DFT results

According to r2SCAN+rVV10, a single Ag adatom on Ag(111) under 3% biaxial tensile strain has a shortest distance to an Ag atom at the most stable adsorption site of 2.71 Å, an adsorption height at the most stable site, measured from the clean surface's topmost atom of 2.05 Å, a QTAIM (Bader) charge at the minimum-energy site of -0.01 e, a magnitude of the Hirshfeld atomic spin population N↑ − N↓ of the adatom at the minimum-energy site of 0.00 Bohr magnetons and a hcp−fcc hollow-site energy difference of 0.008 eV. According to r2SCAN+rVV10, a single Cu adatom on one layer of pseudomorphic Ag on Ru(0001) (remark: the added element's arrangement is assumed) has a shortest distance to an Ag atom at the most stable adsorption site of 2.53 Å, an adsorption height at the most stable site, measured from the clean surface's topmost atom of 1.96 Å, a QTAIM (Bader) charge at the minimum-energy site of 0.09 e, a magnitude of the Hirshfeld atomic spin population N↑ − N↓ of the adatom at the minimum-energy site of 0.00 Bohr magnetons and a hcp−fcc hollow-site energy difference of 0.023 eV.